HSE06 on r2SCAN geometries gives a Zn atom (bonded to 4 O; 2.75 Å from the defect) at interstitial H (charge -1; as a hydroxyl; nearest metals Ga at 2.5 Å, Zn at 2.6 Å, Ga at 2.7 Å, Zn at 2.7 Å and Zn at 2.9 Å) in amorphous gallium zinc oxide with an atomic Ga:Zn ratio of 2:1 (remark: such values missed their lab check; a learned potential made the glass; metals trap two of the electrons; includes a lasting rearrangement of the glass) a zinc-67 quadrupolar coupling C_Q of 25.8 MHz.

HSE06-D3(BJ)//r2SCAN+rVV10 with a ωB97M-V cluster correction gives the reaction Y-O-H* + InMe3 → Y-O-InMe2* + CH4 (next cycle's ligand exchange; following O-H* + YCp3 → O-Y(C5H5)2* + CpH and then O-Y(C5H5)2* + H2O → O-Y(C5H5)(OH)* + CpH and then O-Y(C5H5)(OH)* + H2O → O-Y(OH)2* + CpH; the grafted Y is bonded to three O and one OH of the surface) on (101) face of α-cristobalite (SiO2) bearing 4.9 single silanols (≡Si–OH) per square nanometre (1.63 nm² cell) (remark: not checked against measurements; a surface group had already gained or lost an atom, unlike in the equation; the reference surface relaxed to a lower form; the starting fragment isn't quite the equation's) an E(pre-reaction complex) − E(surface) − E(gas-phase reactant) of -1.31 eV, an E_rxn (non-interacting reactants to non-interacting products) of -1.00 eV, a ΔE (separated reactants → adsorbed products, before desorption) of -1.13 eV and a gaseous product desorption energy of 0.12 eV.

r2SCAN meta-GGA predicts that Ag at the Mo(110)/TaN(0001) coincidence interface with N-terminated WC-type TaN (one solute atom per 1.05 nm², matched at 15:14 surface cells, rotated by 0.4°, TaN strained by 1.4% and -0.7%) (remark: not checked against measurements; an idealized interface, with no sites tried inside the TaN; the fracture surfaces are metastable) has a surface segregation energy, substitutional solute in bulk Mo to the TaN fracture surface, negative if bound of -1.19 eV.

RPBE + harmonic transition-state theory on rescaled r2SCAN geometries and vibrations predicts that interstitial F (F_{i}) diffusion in Nb4N3 (space group I4/mmm) (at rest F takes a site of N and pushes that atom out, in the fastest direction, nearly isotropic) (remark: not checked against measurements; the lowest interstitial has a host atom off its site, which may take a high barrier to reach; most of the impurity would be trapped at vacancies, so a measured diffusivity would be lower) has a base-10 logarithm of the diffusivity D (m²/s) at 100 °C of -46.5, a base-10 logarithm of the diffusivity D (m²/s) at 400 °C of -28.8, a base-10 logarithm of the diffusivity D (m²/s) at 800 °C of -20.5, an apparent activation energy of the diffusion coefficient at 400 °C of 2.95 eV and a common logarithm of the diffusion frequency factor D₀ in m²/s at 400 °C of -6.7.

HSE06 ΔSCF on r2SCAN+rVV10 geometries predicts that a Ru atom (in HO4Ru; bonded to H and 4 O, and to 2 Si of the surface) of reacted RuO4 (split into HO3Ru (with H from the slab, on Si) and O (on Si)) on H-terminated Si(110) (one H per top-layer Si atom) (coverage 0.80 per nm²) (remark: not checked against measurements; other products may be lower; less sure for a transition metal in a compound) has a Ru 3d5/2 BE shift from Ru with 4 bonded O neighbors in RuO4 vapor of -10.80 eV.

harmonic transition-state theory on rev-vdW-DF2 gives CHCHCH* → C2H2* + CH* on Al-terminated NiAl(100) (remark: this method missed its lab check on barriers; a much lower path may exist) a log10 k_fwd (s⁻¹) at 200 °C of -8.2, a log10 k_fwd (s⁻¹) at 300 °C of -4.5, a log10 k_fwd (s⁻¹) at 400 °C of -1.9 and a lg(k_rev/s⁻¹) at 300 °C, site-normalised, unit coverages of -2.7.

binary-encounter-Bethe (BEB) theory on G0W0 levels//ωB97X-D3(BJ) predicts that gaseous Nb(NtBu)(OH)2 (name: (tert-butylimido)dihydroxoniobium) (remark: not checked against measurements) has a total electron impact ionisation cross-section at 8 eV of 0.102 Å², a total electron impact ionisation cross-section at 10 eV of 0.565 Å², a total electron impact ionisation cross-section at 12 eV of 1.38 Å², a total electron impact ionisation cross-section at 15 eV of 4.00 Å², a total electron impact ionisation cross-section at 20 eV of 9.18 Å² and a total electron impact ionisation cross-section at 30 eV of 16.3 Å².

r2SCAN meta-GGA predicts that an O atom (bonded to 2 Ga and 2 Zn; 3.09 Å from the defect) at interstitial H (charge -1; as H on metal; nearest metals Zn at 1.7 Å, Ga at 1.7 Å, Zn at 2.5 Å, Zn at 2.9 Å and Zn at 3.1 Å) in amorphous InGaZnO_x (In/Ga/Zn molar ratio 1/3/6) (remark: such values missed their lab check; a learned potential made the glass; usually not the lowest form at this charge) has a ¹⁷O C_Q of -3.37 MHz and an asymmetry parameter of the nuclear quadrupole interaction of 0.89.